{"formula": "a Ga vacancy near the interface of Al2SiO5 on GaN(0001)", "case": "1.5 Å into the GaN from interface 2, the N face, (000-1), of GaN against Al2SiO5, at a site bonded to 4 N", "xc": "DFT-r2SCAN", "remark": "one site in one model; a metastable level in HSE06; the same calculation in HSE06 missed its lab check", "(0/-1) charge transition level above the VBM of GaN [eV]": 0.93}
{"formula": "β-Si3N4(0001) surface with 6.0 NH2 and 6.0 NH groups per nm²", "case": "N atom (in C12H29N3Ta; bonded to C and Ta) of the adsorbed product of the step N-H* + Ta(NtBu)(NEt2)3 → N-Ta(NtBu)(NEt2)2* + HNEt2, at a coverage of 0.67/nm²", "xc": "HSE06 ΔSCF on r2SCAN+rVV10 geometries", "remark": "not checked against measurements; the product may have lower forms", "core-level N 1s binding-energy shift (relative to N bonded to C and Ta in gaseous Ta(NtBu)(NEt2)3) [eV]": -0.79}
{"formula": "YAG (Y3Al5O12)", "sg": "Ia-3d", "case": "Ag at an interstitial site (Ag_i), using elemental reference phases for the atomic chemical potentials", "xc": "DFT-HSE06", "remark": "a lower state may be missing; the guest may have taken a host atom's site; not checked against measurements", "formation energy at the VBM for charge state -1 [eV]": 13.66}
{"formula": "Cu", "sg": "Fm-3m", "case": "ordered alloy with Zn substituting for 1 of 16 Cu atoms, neutral Im-3m Cu15Zn cell", "xc": "RPBE", "mean lattice parameter ⟨a⟩ (host-cell basis) [Å]": 3.686}
{"formula": "substitutional C at the Si site near the interface between SiO2 and the polar faces of 4H-SiC", "case": "3.8 Å from the SiO2/4H-SiC(000-1) C-face interface (interface 2), on the 4H-SiC side", "xc": "DFT-HSE06", "remark": "one site in one model; shallow levels aren't counted", "charge state stable throughout the bandgap of 4H-SiC [e]": 0.00}
{"formula": "hydroxylated β-Ga2O3(010) (5.8 terminal OH/nm², 5.8 bridging OH/nm²)", "case": "O atom (in CH3O; bonded to C, and to Ga of the surface; accepting an H bond from O) of the adsorbed product of the step OH* + MeOH → OMe* + H2O, at a coverage of 0.73/nm²", "xc": "r2SCAN+rVV10", "remark": "the product may have lower forms", "bonded O–C distance [Å]": 1.42, "O–Ga(surf) bond length [Å]": 1.86, "H···A hydrogen-bond length (accepted from O) [Å]": 1.63, "vertical offset Δz from the highest non-H atom of the pre-adsorption surface [Å]": -0.4}
{"formula": "sapphire (Al2O3)", "case": "Mo at an interstitial site (Mo_i), total magnetic moment 1 μB for q = -1 and 0 μB for q = -2", "xc": "DD-r2SCAN + one-dimensional multiphonon theory with HSE06 coupling", "remark": "one charge is never the lowest (negative U); such values missed their lab check badly, and real capture can be far faster", "direct multiphonon electron capture cross-section at 300 K, charge state -1 [cm²]": 1.6e-19}
{"formula": "Al(N(CH3)3) adsorbed on Al/Cu-terminated θ-CuAl2(101)", "xc": "r2SCAN+rVV10//rev-vdW-DF2", "remark": "the same calculation in rev-vdW-DF2 missed its lab check", "formation energy (reference phases: Al(s), CH4(g), NH3(g), H2(g)) [eV]": 1.59}
{"formula": "Ta3N5 in non-crystalline form", "case": "reaction Ta-N + CH3OH → Ta-OCH3 + H-N of one molecule with one Ta-N bond, at one 1.91 Å bond selected for low product energy, attacked Ta coordinated by 6 N, leaving N by 3 Ta, Ta–N–Ta angles of 95° and 112° to the breaking bond", "xc": "PBE0-D3(BJ) on r2SCAN+rVV10 geometries", "remark": "a learned potential made the glass; the molecule falls apart with no barrier; the attacked bond doesn't fully break", "calculated Γ-point band gap of the product supercell [eV]": 2.88}
{"formula": "single S adatom on the adsorbate-free W-terminated WC(0001) face", "xc": "r2SCAN+rVV10", "remark": "this method missed its lab check on barriers", "lowest-barrier direction's hop activation energy [eV]": 0.850}
{"formula": "third intermediate in the aqueous oxidation of the Zn-S bond of Zn(OH)(H2O)2-SH (a cluster model of ZnS) by Br2", "case": "3 further explicit waters, etchant at 1 mol/L, multistep oxidation; at this point: with the bond whole and a new group other than water on the metal after the oxidant has split", "xc": "B3LYP-D4/C-PCM", "r(Zn–S_leaving) [Å]": 2.307, "d(Zn–Br) of the new bond [Å]": 2.427, "bond angle between the newly attached and departing groups [°]": 115}
{"formula": "Pd2Al3", "sg": "P-3m1", "case": "free-standing [10-10] nanowire (d = 1.03 nm), wire stoichiometry Al22Pd16, 38 atoms in the 1D unit cell", "xc": "PBEsol + non-self-consistent spin-orbit coupling on rescaled r2SCAN geometries", "electronic density of states at the Fermi energy, N(EF) [states/(eV atom)]": 0.329}
{"formula": "dissociation of adsorbed CHCHCH into adsorbed C2H2 and CH on Ni/Si-terminated NiSi(010) (lattice parameters b < a < c)", "xc": "rev-vdW-DF2", "remark": "this method missed its lab check; the barrier may be too low, as DFT didn't follow the whole path", "ETS − EIS, with the adsorbed reactant as initial state [eV]": 0.92}
{"formula": "Se_S substitution with a neighbouring V_S on the far side of free-standing 1L 2H-WS2", "xc": "r2SCAN+rVV10", "stable defect charge q (EF = midgap) [e]": 0.00}
{"formula": "Cd-doped wurtzite ZnO with Cd on 8.33% of cation sites", "case": "(0001) film, biaxial strain ε = -1%, one quasi-random cation arrangement in a Zn44Cd4O48 cell", "xc": "r2SCAN+rVV10", "cell volume normalised by the number of cation sites [Å3]": 23.81, "axial ratio": 1.641, "average internal cell parameter u, in units of c": 0.3748, "σin-plane, mean (+ tensile, − compressive) [GPa]": -2.1}
{"formula": "diffusion of the interstitial O along the coincidence interface of Al3Sc(111) with N-terminated TiN(111)", "case": "coincidence-site match of 1:4 surface cells, θ = 0°, TiN strain -3.4%, -3.4%", "xc": "DFT-r2SCAN", "remark": "this method missed its lab check; an idealized interface", "defect segregation energy with respect to bulk Al3Sc (negative = bound) [eV]": -1.09}
{"formula": "Mn_6 on F-terminated TiN(111), F filling every site of the next N layer", "case": "lowest-energy geometry found, no chemical reaction with the support", "xc": "DFT-PBEsol", "remark": "the same calculation in r2SCAN+rVV10 missed its lab check; a larger cell may hold a lower, longer shape; rests on an intact structure that is metastable against reacting with the surface; a cluster changed between flat and heaped in this method; an idealized termination", "−E_form per atom of the adsorbed cluster, relative to isolated adatoms (positive = stable) [eV]": 1.87, "detachment energy of one atom to an isolated adatom [eV]": 2.76, "mean adsorption energy per atom relative to free atoms (positive = exothermic) [eV]": 1.99, "E_frag (4 + 2 atoms, fragments adsorbed) [eV]": 4.19, "E_frag (3 + 3 atoms, fragments adsorbed) [eV]": 4.55}
{"formula": "Co atom dissolved interstitially in amorphous Zr2Al2O7", "case": "energetically preferred site of each cell, arithmetic mean over cells", "xc": "DD-PBE0 on r2SCAN geometries", "remark": "not checked against measurements; a learned potential made the glass; an electronic state is unsure; this method may prefer other sites; charge or spin leaves the guest in some cells", "(−/0) acceptor level above the valence band [eV]": 5.14}
{"formula": "wurtzite AlN", "sg": "P63mc", "case": "Hf on Al's site next to Ti on Al's site, in its lowest form at each charge", "xc": "DFT-HSE06", "remark": "not checked against measurements", "min eig(Pij), elastic dipole tensor, q = +1, EF − E_VBM = 0 (positive for expansion) [eV]": 13.1, "middle of the three eigenvalues of the elastic dipole P, charge state q = +1, Fermi level pinned at the VBM, P > 0 for expansion [eV]": 16.9, "largest principal value of the elastic dipole tensor in charge state +1 with the Fermi level at the VBM (positive for lattice expansion) [eV]": 18.4}
{"formula": "single Si atom with free-standing graphene containing a 21.8° tilt boundary of 5- and 7-membered rings", "xc": "r2SCAN+rVV10", "remark": "r2SCAN+rVV10 missed the one such barrier measured; bonds of the sheet break open; a lower site may be missing; the atom probably desorbs more easily than it passes", "activation energy for crossing the sheet from the site where it lands [eV]": 4.02}
{"formula": "acid-hydrolysis transition state for the In-N bond of InF2(H2O)-NHIn(OH)2(H2O) (InN cluster) with H3O⁺ in water", "case": "3 further explicit waters, etchant at 1 mol/L, hydrolysis; at this point: In-N breaks and H transfer", "xc": "B3LYP-D4/C-PCM", "r(In–N_leaving) [Å]": 2.890, "magnitude of the imaginary wavenumber [cm-1]": 178}
{"formula": "a-Si:H (10% H, H12Si108 cell)", "case": "reaction Si-H + HCl → Si-Cl + H2 of one molecule with one Si-H bond, d(Si–H) = 1.49 Å, site selected for a low-lying TS, Si attacked (Si–H 1.49 Å, Si–Si 2.34, 2.36, 2.37 Å), H leaving (bonded to 1 Si)", "xc": "r2SCAN+rVV10", "remark": "barely checked against measurements; a learned potential made the glass; other bonds change too; some cells of the glass have a lower form; probably about 0.2 eV too low, to judge by coupled cluster on molecules; the highest of 3 saddles; a higher saddle may lie on the way", "ETS (vs. free gas + empty glass) [eV]": 0.79}
{"formula": "GaP(110), otherwise clean", "case": "reaction Al(CH3)2* → AlCH3* + CH3* (decomposition of an adsorbed fragment; the group's CH3 moves to a surface Ga atom that is bonded to its site, and its Al atom bonds to a surface P atom that is two bonds from its site) at two bonded surface atoms (Ga-CH3 and P-Al(CH3)2), simulation cell of area 1.25 nm²", "xc": "RPBE//r2SCAN+rVV10", "remark": "r2SCAN+rVV10 missed its lab check on barriers; the surface rearranged as it relaxed", "activation energy measured from the first image of the path [eV]": 0.45, "reverse barrier height [eV]": 0.05}
{"formula": "TaI5 adsorbed on Si-terminated TaSi2(10-12) precovered with 3.9 N(CH3)2 per nm²", "case": "1.53 nm² cell", "xc": "rev-vdW-DF2", "remark": "an adsorbed state may be short-lived; it may split as it lands", "total net Bader charge summed over the adsorbate atoms [e]": -0.34, "adsorption-induced work function change [eV]": 1.15, "largest harmonic frequency of the adsorbed species [cm-1]": 207}
{"formula": "Ru", "sg": "P6_3/mmc", "case": "cobalt as a solute on the (0001) face, stepped (01-19), unreconstructed, step type: A (close-packed, square microfacet), step sequence: alternating A/B, avg. terrace width: 10.5 Å, Co line density: 1 per 8.1 Å of step", "xc": "r2SCAN+rVV10 on rescaled PBEsol geometries", "remark": "this method missed its lab check; a single point with large forces left, so relaxing it would change the energy; the sites may be in unlike magnetic states; this functional magnetizes the slab; a lower electronic state may be missing", "step binding energy (most stable step site vs. most stable terrace site, positive if the step is favored) [eV]": 0.32, "change in step line energy upon Co segregation from the terrace to the step edge [meV/Å]": -39, "log₁₀ of the step/terrace Boltzmann population ratio per site at 25 °C (lowest-energy site of each, dilute limit)": 5.4, "log₁₀ of the step/terrace Boltzmann population ratio per site at 200 °C (lowest-energy site of each, dilute limit)": 3.4, "log₁₀ of the step/terrace Boltzmann population ratio per site at 400 °C (lowest-energy site of each, dilute limit)": 2.4}
{"formula": "amorphous In-Zn mixed oxide with a molar In-to-Zn ratio of 2:1", "case": "In atom (bonded to 6 O at 2.03 to 2.59 Å), undefected host, quenched structure no. 4", "xc": "LAK on r2SCAN geometries", "remark": "such values missed their lab check, which had only other elements; a learned potential made the glass", "¹¹⁵In quadrupolar coupling constant C_Q [MHz]": -349}
{"formula": "amorphous In-Zn mixed oxide with a molar In-to-Zn ratio of 1:2", "case": "O atom (bonded to 3 In and 1 Zn; 3.22 Å from the defect) at interstitial H (charge -1; as H on metal; nearest metals In at 1.9 Å, Zn at 2.0 Å, In at 2.2 Å, In at 3.2 Å and In at 3.2 Å)", "xc": "HSE06 on r2SCAN geometries", "remark": "such values missed their lab check; a learned potential made the glass; usually not the lowest form at this charge", "C_Q(¹⁷O) [MHz]": -1.70}
{"formula": "ScAl", "sg": "Pm-3m", "case": "Pd diffusion via vacancies, Al sublattice, paired with V_Al, rich limits at the elemental references or the onset of spontaneous vacancy formation, other compounds not considered", "xc": "PBEsol on r2SCAN geometries", "remark": "the same calculation in r2SCAN missed its lab check; the whole cell distorts, so it may depend on the cell's size; an upper bound; diffusion in real samples may be far faster", "diffusion activation energy at the equilibrium vacancy concentration under Sc-rich conditions [eV]": 3.01, "diffusion activation energy at the equilibrium vacancy concentration under Al-rich conditions [eV]": 3.94}
{"formula": "cubic La2O3", "sg": "Ia-3", "case": "Ta at an interstitial site (Ta_i)", "xc": "DFT-r2SCAN", "remark": "the spin is unsure; a lower state may be missing", "number of singly occupied orbitals in the +5 charge state": 0.0, "number of singly occupied orbitals in the +4 charge state": 1, "number of singly occupied orbitals in the +3 charge state": 2, "number of singly occupied orbitals in the +2 charge state": 3, "number of singly occupied orbitals in the +1 charge state": 2, "number of singly occupied orbitals in the 0 charge state": 1}
{"formula": "elementary step cyclo[C(CH3)CH(O)CHCCH]* + O* -> cyclo[C(CH3)CCCHCH(O)]* + OH* on the Ir(100) surface", "xc": "optB88-vdW//rev-vdW-DF2", "remark": "not checked against measurements", "reaction energy with each species adsorbed separately [eV]": -0.09}
{"formula": "bare tetragonal SrTiO3(001), TiO2-ended", "case": "etch step PF3(g) → F (on 1 Ti) + PF2 (on 1 O and 1 Ti) (PF3 breaking its P-F bond), 1.21 nm² cell", "xc": "RPBE//r2SCAN+rVV10", "remark": "not checked against measurements", "ΔE‡ relative to the adsorbed state [eV]": 0.13, "transition state energy with respect to the separated reactants [eV]": 0.41, "Ea,rev [eV]": 1.47, "maximum energy climb along the reaction path, from any state to a later one [eV]": 0.41}
{"formula": "amorphous In-Ga oxide (In:Ga = 3:1)", "case": "O atom (bonded to 3 In at 2.09 to 2.15 Å), defect-free, quenched sample 5", "xc": "r2SCAN with semicore states", "remark": "such values missed their lab check; a learned potential made the glass", "C_Q(¹⁷O) [MHz]": 4.83}